Task: estimate the r2SCAN-D4//ωB97X-D3(BJ) result for the gas-phase dissociative electron attachment e⁻ + Ta(NH2)4 → Ta(NH2)3⁻ + NH2 (remark: not checked against measurements).
Answer: thermochemical threshold energy at 0 K 3.89 eV

Q: What does ωB97M-V//ωB97X-D3(BJ) give for the gas-phase DEA reaction HfCl3(NH2) + e⁻ → HfCl2(NH2)⁻ + Cl (remark: not checked against measurements)?
A: The thermochemical threshold energy at 0 K is 4.35 eV.

Task: estimate the ωB97M-V//ωB97X-D3(BJ) result for the gas-phase dissociative electron attachment e⁻ + SnF2(OH)2 → SnF2(OH)⁻ + OH (remark: not checked against measurements).
Answer: thermochemical threshold energy at 0 K -0.09 eV

Task: estimate the r2SCAN-D4//ωB97X-D3(BJ) result for the gas-phase dissociative ionization e⁻ + CrF5 → CrF4⁺ + F + 2 e⁻ (remark: not checked against measurements).
Answer: thermochemical threshold energy at 0 K 13.39 eV

Q: What does CCSD(T)//ωB97X-D3(BJ) give for the gas-phase dissociative ionization e⁻ + Te(iPr)F → TeF + iPr⁺ + 2 e⁻ (remark: not checked against measurements)?
A: The thermochemical threshold energy at 0 K is 9.60 eV.

Q: What does r2SCAN-D4//ωB97X-D3(BJ) give for the gas-phase dissociative electron attachment e⁻ + AlF2(NH2) → AlF(NH2) + F⁻ (remark: not checked against measurements)?
A: The thermochemical threshold energy at 0 K is 3.34 eV.

Task: estimate the PBE0-D3(BJ)//ωB97X-D3(BJ) result for the gas-phase dissociative ionization e⁻ + GaMe2(nBu) → GaMe(nBu) + CH3⁺ + 2 e⁻ (remark: not checked against measurements).
Answer: thermochemical threshold energy at 0 K 13.11 eV

Task: estimate the r2SCAN-D4//ωB97X-D3(BJ) result for the gas-phase dissociative ionization e⁻ + PH2(NEtMe) → PH2 + NEtMe⁺ (rearranged) + 2 e⁻ (remark: not checked against measurements).
Answer: thermochemical threshold energy at 0 K 7.81 eV

Task: estimate the B2GP-PLYP-D3(BJ)//ωB97X-D3(BJ) result for the gas-phase dissociative electron attachment e⁻ + acnac → CH3NCCHC(O)CH3 + CH3⁻ (parent molecule: the neutral radical of the 4-methylamino-3-penten-2-onato ligand) (remark: not checked against measurements).
Answer: thermochemical threshold energy at 0 K 1.44 eV

Q: What does r2SCAN-D4//ωB97X-D3(BJ) give for the gas-phase dissociative ionization e⁻ + AlH(OSiH3) → Al(OSiH3)⁺ + H + 2 e⁻ (remark: not checked against measurements)?
A: The thermochemical threshold energy at 0 K is 10.34 eV.

Task: estimate the r2SCAN-D4//ωB97X-D3(BJ) result for the gas-phase dissociative ionization e⁻ + GaMe2(NMe3) → GaMe(NMe3) + CH3⁺ + 2 e⁻ (remark: not checked against measurements).
Answer: thermochemical threshold energy at 0 K 11.84 eV

Task: estimate the B2GP-PLYP-D3(BJ)//ωB97X-D3(BJ) result for the gas-phase dissociative ionization e⁻ + GaH3(AsH3) → GaH2(AsH3) + H⁺ + 2 e⁻ (remark: not checked against measurements).
Answer: thermochemical threshold energy at 0 K 16.96 eV

Q: What does ωB97M-V//ωB97X-D3(BJ) give for the gas-phase dissociative ionization e⁻ + MoO2Et → MoO2 + C2H5⁺ + 2 e⁻ (remark: not checked against measurements)?
A: The thermochemical threshold energy at 0 K is 11.09 eV.

Task: estimate the r2SCAN-D4//ωB97X-D3(BJ) result for the gas-phase dissociative electron attachment e⁻ + SnMe2(tBu) → SnMe(tBu)⁻ + CH3 (remark: not checked against measurements).
Answer: thermochemical threshold energy at 0 K 0.63 eV

Q: What does CCSD(T)//ωB97X-D3(BJ) give for the gas-phase DEA channel TeH(SH) + e⁻ → TeH + SH⁻ (remark: not checked against measurements)?
A: The thermochemical threshold energy at 0 K is -0.18 eV.

Task: estimate the PBE0-D3(BJ)//ωB97X-D3(BJ) result for the gas-phase dissociative ionization e⁻ + ZnEt(iPr) → Zn(iPr)⁺ + C2H5 + 2 e⁻ (remark: not checked against measurements).
Answer: thermochemical threshold energy at 0 K 9.33 eV

Q: What does PBE0-D3(BJ)//ωB97X-D3(BJ) give for dissociative ionization of gaseous Si(O)HBr by electron impact to give rearranged Si(O)H⁺, neutral Br and 2 outgoing electrons (remark: not checked against measurements)?
A: The thermochemical threshold energy at 0 K is 10.10 eV.

Q: What does PBE0-D3(BJ)//ωB97X-D3(BJ) give for the gas-phase ion-pair formation e⁻ + GeMeI → GeI⁺ + CH3⁻ + e⁻ (remark: not checked against measurements)?
A: The thermochemical threshold energy at 0 K is 9.89 eV.

Task: estimate the B2GP-PLYP-D3(BJ)//ωB97X-D3(BJ) result for the gas-phase dissociative ionization e⁻ + BMeF → BMe + F⁺ + 2 e⁻ (remark: not checked against measurements).
Answer: thermochemical threshold energy at 0 K 23.42 eV

Task: estimate the B2GP-PLYP-D3(BJ)//ωB97X-D3(BJ) result for the dipolar dissociation (DD) channel e⁻ + InCl(AsH3) → Cl⁻ + [In(AsH3)]⁺ + e⁻ (gas phase) (remark: not checked against measurements).
Answer: thermochemical threshold energy at 0 K 6.15 eV

Q: What does r2SCAN-D4//ωB97X-D3(BJ) give for the gas-phase dissociative electron attachment e⁻ + SiH3(dmae) → SiH2(dmae)⁻ + H (dmae: 2-dimethylaminoethoxo) (remark: not checked against measurements)?
A: The thermochemical threshold energy at 0 K is 2.61 eV.

Q: What does ωB97M-V//ωB97X-D3(BJ) give for the gas-phase dissociative ionization e⁻ + Pt(CO)3 → Pt(CO)2 + CO⁺ + 2 e⁻ (remark: not checked against measurements)?
A: The thermochemical threshold energy at 0 K is 15.13 eV.

Task: estimate the CCSD(T)//ωB97X-D3(BJ) result for dissociative ionization of gas-phase CrF4 by electron impact to give CrF3⁺ + F + 2e⁻ (remark: not checked against measurements; some of this molecule's thresholds have a large triples correction).
Answer: thermochemical threshold energy at 0 K 15.28 eV

Q: What does B2GP-PLYP-D3(BJ)//ωB97X-D3(BJ) give for the fragmentation of an isolated InH2(NH3) molecule into InH2⁻ and NH3 upon electron attachment (remark: not checked against measurements)?
A: The thermochemical threshold energy at 0 K is -0.74 eV.